Computed values

Crystal; Space group; Method; V–neighbour distance averaged over the 12 closest atoms [Å]
Ta2MnVPt4; Cmmm; DFT-r2SCAN; 2.778